Computed values

compound & symmetry & case & theory & remark & result \\
\hline
MnPt$_{2}$Pd$_{6}$ & No. 12 & - & MACE-MPA-0 (machine-learned potential) & not the ground state & K$_{0}$ 170 GPa \\
Y$_{3}$Sc$_{2}$InN$_{6}$ & No. 99 & neutral Y-on-In antisite (YIn), pure-element reservoirs, 48-atom supercell & LDA & doubtful: it includes the strain energy of another functional's geometry & formation energy E$_{f}$ -4.5 eV \\
SrZn$_{2}$Sn$_{2}$ & No. 11 & (100) surface, film 14.0 angstroms in thickness & HSE06 & - & E$_{vac}$ − E$_{F}$ 3.7 eV \\
Hf$_{3}$ZrO$_{8}$ & No. 6 & - & r2SCAN & - & energy at which optical absorption first reaches 10 per micrometre 5.466 eV; spectral reflectance at 589 nm 16.27 %; real part of the complex refractive index at 589 nm 2.352; extinction coefficient at 589 nm 0.000; real part of the complex refractive index at 193 nm 3.261; extinction coefficient at 193 nm 0.769 \\
BaAu2GeTe4 & I222 & (010) surface, 15.9 Å film & HSE06 & - & theoretical E$_{g}$^dir 1.141 eV \\
Hf$_{2}$NbS$_{3}$Te$_{3}$ & No. 156 & Sb incorporated on the Te sublattice (SbTe) (site 2 of 3), 1 out of 12 & rVV10 & doubtful & ΔE$_{sub}$ 1.1 eV \\
gamma-Nb$_{4}$N$_{3}$ & No. 139 & Pb incorporated on the Nb sublattice (PbNb) (5-fold site), x_Pb = 5% & PBEsol & - & density of states within about 0.4 eV of the Fermi energy 0.417 states/eV per atom \\
ZrRu$_{2}$SiGe & No. 107 & - & MS-PBEl & - & mean atomic volume 16 Å3/atom \\
InGeTe$_{3}$ & No. 162 & - & vdW-DF3-opt1 & doubtful: the gap is so narrow that the bands may be inverted & average electron effective mass 0.34 m_e \\
Sr$_{2}$Fe$_{2}$OSe$_{2}$F$_{2}$ & No. 139 & (100) surface, film 8.0 angstroms in thickness & r2SCAN & - & density of states within about 0.2 eV of the Fermi energy 0.140 states/eV per atom; spin polarization P close to the Fermi level -99.92 %; maximum spin magnetic moment on a single atom 3.555 μ_B \\
ZnHfN2 & P3m1 & O substituting for N (6-fold site), 1 in 18 & HSE06 & - & theoretical maximum bandgap in the neighbourhood of the Fermi energy 2.970 eV; theoretical occupied-unoccupied gap 0.000 eV \\
Zr$_{4}$NbC$_{4}$ & - & thin film exposing the (001) face, about 9 Å thick, orientation given in the ordered crystal's axes, with germanium in place of the outermost carbon & r2SCAN & - & E$_{vac}$ − E$_{F}$ 4.5 eV \\
Cr2Ga2SeS5 & Cm & - & rev-vdW-DF2 & - & mean atomic volume 20 Å3/atom \\
Ta$_{2}$Ni$_{3}$ & No. 129 & (100) surface, film 9.4 angstroms in thickness & r²SCAN+SOC & doubtful: it includes the strain energy of another functional's geometry & surface energy 3.1 J/m2 \\
Mg8Ag6Sn & R-3 & (0001) surface, 11.2 Å film & r2SCAN & - & surface energy 0.8 J/m2 \\
Pt2PdGe4 & R-3m & (11-20) surface, 7.9 Å film & MS-PBEl & doubtful: it includes the strain energy of another functional's geometry & surface energy 1.0 J/m2 \\